Task: estimate the HSE result for the vacancy–Ca complex (V<sub>O</sub>–Ca<sub>Ga</sub>) in beta-Ga<sub>2</sub>O<sub>3</sub> (No. 12) (CN(Ga site) = 4 O at 1.84 Å on average, CN(O site) = 3 Ga at 1.91 Å on average, total moment 1 μ_B in the +2 charge state and 0 μ_B in the +1 charge state, using the metastable structure of the +1 charge state) (remark: such values missed their lab check).
Answer: effective vibrational energy ħΩ of the charge +2 state along the +2/+1 configuration coordinate 31 meV, structural relaxation energy of the q = +1 state from the atomic positions of the q = +2 state 1.39 eV, S (q = +1, from the q = +2 geometry) 33, effective vibrational energy ħΩ of the charge +1 state along the +2/+1 configuration coordinate 37 meV and PL band width W(0 K) for electron capture by the +2 state 0.59 eV

Q: What does r²SCAN give for N on O's site in monoclinic ZrO2 (P21/c) (on the O site with 3 Zr neighbours at a mean 2.09 Å, net spin 1 μB at charge +4 and 0 μB at charge +3, in a metastable form at charge +4) (remark: it has rearranged away from the named sites; one charge is never the lowest (negative U); the spin is unsure; such values missed their lab check)?
A: The effective vibrational energy ħΩ of the charge +4 state along the +4/+3 configuration coordinate is 44 meV, the structural relaxation energy of the q = +3 state from the atomic positions of the q = +4 state is 1.20 eV, the S (q = +3, from the q = +4 geometry) is 25, the effective vibrational energy ħΩ of the charge +3 state along the +4/+3 configuration coordinate is 42 meV and the PL band width W(0 K) for electron capture by the +4 state is 0.58 eV.